First-principles data

- CrB-type NiB, relaxed using the r2SCAN functional, a the shortest axis and b the longest: LAK specific Sharvin conductance, (111) plane 0.672 ×10¹⁵ S/m²
- hexagonal ScAgSn [P-62m], r2SCAN-relaxed structure: GGA-PBEsol specific Sharvin conductance, (0001) plane 0.158 ×10¹⁵ S/m², specific Sharvin conductance, (10-10) plane 0.0956 ×10¹⁵ S/m², specific Sharvin conductance, (11-20) plane 0.0934 ×10¹⁵ S/m², specific Sharvin conductance, (10-11) plane 0.146 ×10¹⁵ S/m²
- cubic NaPd3O4 [Pm-3n], r2SCAN-relaxed structure: GGA-PBEsol specific Sharvin conductance, (001) plane 0.350 ×10¹⁵ S/m², specific Sharvin conductance, (110) plane 0.367 ×10¹⁵ S/m², specific Sharvin conductance, (111) plane 0.387 ×10¹⁵ S/m²
- hexagonal VB2: r2SCAN meta-GGA (remark: not checked against measurements) specific Sharvin conductance, (0001) plane 1.17 ×10¹⁵ S/m², specific Sharvin conductance, (10-10) plane 0.979 ×10¹⁵ S/m², specific Sharvin conductance, (11-20) plane 0.983 ×10¹⁵ S/m², specific Sharvin conductance, (10-11) plane 1.04 ×10¹⁵ S/m², ballistic conductance per area, mean over all planes 1.03 ×10¹⁵ S/m²